Simulation summary

BeSnPBi (Cc) by DFT-HSE06 -> lattice parameter along the a axis 8.235 angstrom, b 8.236 angstrom, unit-cell edge length c 7.034 angstrom, theoretical density 6.244 g/cm3, average nearest-neighbor distance 2.361 angstrom, average bond length from Bi to its 2 closest atoms 2.549 angstrom
Hf$_{2}$ZrSnSe$_{8}$ (P3m1, no. 156), S substitutional on Se (S$_{Se}$) (site 2 of 8), 1 in every 24 substituted by PET-MAD-S 1.6 (machine-learned potential) (remark: doubtful: it includes the strain energy of another functional's geometry) -> energy of substitution -0.39 eV
BaLaMn$_{2}$S$_{5}$ (P4/mmm, no. 123), P substitutional on S (P$_{S}$) (site 2 of 2), 1 in every 20 substituted by DFT-HSE06 (remark: not the ground state; doubtful: it includes the strain energy of another functional's geometry) -> energy of substitution 2.24 eV
Mn2SCl2 (C2/m), neutral S-on-Cl antisite, 30-atom cell by DFT-HSE06 -> calculated maximum gap around the Fermi energy 2.139 eV, calculated gap between the highest occupied and lowest unoccupied levels 0.970 eV, net spin magnetization integrated over the cell 1 μB, largest local spin magnetic moment μ$_{spin}$ 4.547 μB
MoPt4 (I4/m), (100) surface, 12.4 Å film by DFT-r2SCAN -> vacuum work function 5.27 eV
CaNiSi$_{3}$ (I4mm, no. 107) by PET-OMat-S (machine-learned potential) -> formation energy from the elements -0.48 eV per atom
(10$\bar{1}$0)-oriented Cs$_{2}$PbF$_{6}$ surface (P$\bar{3}$m1, no. 164), thickness t = 11.1 Å by DFT (LDA) (remark: doubtful: it includes the strain energy of another functional's geometry) -> surface energy γ 0.23 J m-2
(010)-oriented V$_{5}$Ir surface (Cmmm, no. 65), thickness t = 18.7 Å by DFT-HSE06 -> vacuum work function 4.84 eV